Calculated properties

Ni4PdCo5 in P3m1 / EAM (force field) / VRH shear modulus G 62.83 GPa / E_VRH 168.1 GPa / elastic constant C11 269.8 GPa / elastic constant C12 150.3 GPa / elastic constant C13 106.5 GPa / elastic constant C33 286.5 GPa
ordered Mg0.25Cd0.5Zn0.25Te0.25S0.75 in P1 / PET-OMat-S (machine-learned potential) / VRH shear modulus G 19.24 GPa / E_VRH 51.20 GPa / ω_max(Γ) of the simulation cell 323.2 1/cm / ΔE_mix vs. I-4 MgCd2ZnTe4 and I-4 MgCd2ZnS4 26.23 meV per atom / ν_VRH 0.330 / longitudinal sound velocity v_l (polycrystalline) 4.208 km/s
LiAsSe2 in C2/m / MACE-MPA-0 (machine-learned potential) / VRH shear modulus G 11.08 GPa / E_VRH 26.94 GPa / ν_VRH 0.216 / longitudinal sound velocity v_l (polycrystalline) 2.679 km/s / S-wave velocity of the polycrystalline material 1.613 km/s / Debye characteristic temperature from elastic data 185.7 K
WCd2ZnN4 in Pc / PET-OMat-S (machine-learned potential) / VRH shear modulus G 42.49 GPa / E_VRH 113.9 GPa / ω_max(Γ) of the simulation cell 860.8 1/cm / ΔE_mix vs. Pmn21 Zn3WN4 and Pmn21 Cd3WN4 1.517 meV per atom / ν_VRH 0.340 / longitudinal sound velocity v_l (polycrystalline) 4.835 km/s
BaSrHf2O6 in Cmmm / SevenNet-l3i5 (machine-learned potential) / VRH shear modulus G 93.42 GPa / E_VRH 232.9 GPa / ω_max(Γ) of the simulation cell 774.5 1/cm / ν_VRH 0.247 / longitudinal sound velocity v_l (polycrystalline) 5.980 km/s / S-wave velocity of the polycrystalline material 3.467 km/s
Si5C3 in P-43m / r2SCAN+rVV10 / VRH shear modulus G 133.2 GPa / E_VRH 317.0 GPa / elastic constant C11 302.6 GPa / elastic constant C12 104.7 GPa / elastic constant C44 162.4 GPa / ν_VRH 0.190
Al4CuRh in I422 / PET-OMAD-S (machine-learned potential) / VRH shear modulus G 17.29 GPa / E_VRH 49.37 GPa / elastic constant C11 136.8 GPa / elastic constant C12 134.0 GPa / elastic constant C13 77.77 GPa / elastic constant C33 179.0 GPa
GaTlTe2 in I4/mcm / r²SCAN / VRH shear modulus G 14.62 GPa / E_VRH 36.87 GPa / elastic constant C11 37.88 GPa / elastic constant C12 17.74 GPa / elastic constant C13 14.19 GPa / elastic constant C33 68.64 GPa
Ge4Te3Se in R3m / MACE-MPA-0 (machine-learned potential) / VRH shear modulus G 14.71 GPa / E_VRH 38.05 GPa / elastic constant C11 70.35 GPa / elastic constant C12 20.71 GPa / elastic constant C13 22.39 GPa / elastic constant C33 29.72 GPa
rock salt AlAs in Fm-3m / PET-OMat-S (machine-learned potential) / VRH shear modulus G 39.45 GPa / E_VRH 100.4 GPa / elastic constant C11 148.3 GPa / elastic constant C12 36.10 GPa / elastic constant C44 31.08 GPa / ν_VRH 0.272; vs experiment: AlAs (F-43m): shear modulus = 42.4 GPa, Young's modulus = 116 GPa, Poisson's ratio = 0.27
Al4Ni3 in R-3m / EAM (force field) (remark: doubtful: it relaxed to a cell whose proportions differ from the given one's by over 8%) / VRH shear modulus G 34.16 GPa / E_VRH 88.91 GPa / elastic constant C11 117.6 GPa / elastic constant C12 49.38 GPa / elastic constant C13 47.79 GPa / elastic constant C33 150.2 GPa
Eu3LuHg2Cd2 in P-4m2 / MACE-MPA-0 (machine-learned potential) / VRH shear modulus G 20.34 GPa / E_VRH 51.78 GPa / ω_max(Γ) of the simulation cell 98.86 1/cm / ΔE_mix vs. Fm-3m Eu2HgCd and Fm-3m Lu2HgCd 24.73 meV per atom / ν_VRH 0.273 / longitudinal sound velocity v_l (polycrystalline) 2.680 km/s